Simulation summary

We ran PBEsol on a Pt dopant on a Cu site (Pt_Cu) in VAu₆Cu [Pmmm, #47] (1 out of 4) and found that its lattice constant a is 3.998 Å, its lattice constant b is 4.009 Å, its lattice constant c is 8.104 Å, its mean distance from the doped site to its 12 nearest neighbours is 2.864 Å and its change in volume per atom is 0.605 %.
When Hf₂CoSb [P2₁/m, #11] is calculated with r²SCAN, the lattice constant a is 5.609 Å, the lattice constant b is 3.733 Å, the lattice constant c is 7.688 Å, the density is 11.60 g/cm³, the mean distance to the nearest neighbour is 2.594 Å and the mean distance from Sb to its 9 nearest neighbours is 2.893 Å.
We ran r²SCAN on a N dopant on an O site (N_O) in Ba₂RuInO₆ [Fm-3m, #225] (1 out of 18) (remark: not the ground state) and found that its lattice constant a is 8.229 Å, its mean distance from the doped site to its 2 nearest neighbours is 2.023 Å and its change in volume per atom is 0.478 %.
We ran r2SCAN+D3(BJ) on an As dopant on a S site (As_S) (site 3 of 3) in Ti₂Pt₂S₃Se₅ [Pm, #6] (1 out of 6) and found that its lattice constant a is 6.220 Å, its lattice constant b is 3.592 Å, its lattice constant c is 11.04 Å, its mean distance from the doped site to its 3 nearest neighbours is 2.471 Å and its change in volume per atom is -1.426 %.